Calculated properties

r2SCAN gives model 2 of an N-containing O vacancy near the interface of SiO2 on Si(001) (0.8 Å deep in Si, measured from interface 1) (remark: one site in one model; includes a wider rearrangement of the stack; its depth differs with its charge; not checked against measurements) a binding energy with respect to atomic N (positive = exothermic binding), q = 0 → 0 of 5.79 eV, a N binding energy with respect to the isolated atom, Fermi energy at the valence-band edge of Si (positive if binding is favourable) of 6.04 eV, a N binding energy with respect to the isolated atom, Fermi energy at the centre of the Si band gap (positive if binding is favourable) of 5.79 eV and a binding energy relative to an isolated N atom with the Fermi level at the Si conduction band minimum (positive = bound) of 5.79 eV. HSE06 gives oxygen vacancy with incorporated nitrogen near the interface between amorphous HfO2 and the amorphous SiO2 beneath it (distance from interface 1 into the amorphous HfO2: 1.2 Å) (remark: one site in one model; not checked against measurements) a binding energy with respect to atomic N (positive = exothermic binding), q = 0 → 0 of 5.89 eV and a nitrogen binding energy (positive when bound, relative to the free atom) for E_F at the bottom of the conduction band of amorphous HfO2 of 9.49 eV. r2SCAN predicts that a regular Si-Si bond with added N near the interface of Si4O5N2 on Si(001) (1.0 Å into the Si from interface 1) (remark: one site in one model; not checked against measurements) has a binding energy with respect to atomic N (positive = exothermic binding), q = 0 → 0 of 5.25 eV, a N binding energy with respect to the isolated atom, Fermi energy at the valence-band edge of Si (positive if binding is favourable) of 5.25 eV, a N binding energy with respect to the isolated atom, Fermi energy at the centre of the Si band gap (positive if binding is favourable) of 5.47 eV and a binding energy relative to an isolated N atom with the Fermi level at the Si conduction band minimum (positive = bound) of 5.85 eV. HISS gives a V_O–N complex near the Al2O3/GaN(0001) interface (depth 1.1 Å in a-Al2O3 from interface 2 with the N face (000-1) of GaN) (remark: one site in one model; a nearby site is lower; a lower state of another sort isn't counted; a lower structure may be missing; not checked against measurements) a binding energy relative to an isolated N atom (positive if bound) with the Fermi level at the valence band maximum of GaN of 3.51 eV. r2SCAN gives oxygen vacancy with incorporated nitrogen near the interface between amorphous SiO2 and the amorphous InGaZnO4 beneath it (distance from interface 2 into the amorphous InGaZnO4: 3.1 Å) (remark: one site in one model; not checked against measurements) a binding energy with respect to atomic N (positive = exothermic binding), q = +1 → +1 of 3.14 eV, a binding energy with respect to atomic N (positive = exothermic binding), q = 0 → 0 of 3.90 eV and a nitrogen binding energy (positive when bound, relative to the free atom) for E_F at the bottom of the conduction band of amorphous InGaZnO4 of 4.36 eV. HSE06 gives oxygen vacancy with incorporated nitrogen near the interface between amorphous HfO2 and the amorphous In3GaZn2O8 beneath it (distance from interface 1 into the amorphous In3GaZn2O8: 2.9 Å) (remark: one site in one model; includes a wider rearrangement of the stack; a lower structure may be missing; its depth differs with its charge; not checked against measurements) a N binding energy with E_F at midgap of a-In3GaZn2O8 (free-atom reference, positive = bound) of 1.89 eV. HSE06 gives an O vacancy with added N near the interface of Al2SiO5 on GaN(0001) (0.8 Å into the amorphous Al2SiO5 from interface 1, the Ga face, (0001), of GaN against Al2SiO5) (remark: one site in one model; a lower structure may be missing; not checked against measurements) a binding energy with respect to atomic N (positive = exothermic binding), q = +2 → +2 of 2.36 eV, a binding energy relative to an isolated N atom (positive if bound) with the Fermi level at the valence band maximum of GaN of 2.36 eV and an energy cost of removing the bound N as a free atom with E_F at mid-gap of GaN of 3.06 eV.